Simulation summary

[r2SCAN+rVV10] thallium iodide TlI3 in Pmma, #51: theoretical energy band gap = 0.1 eV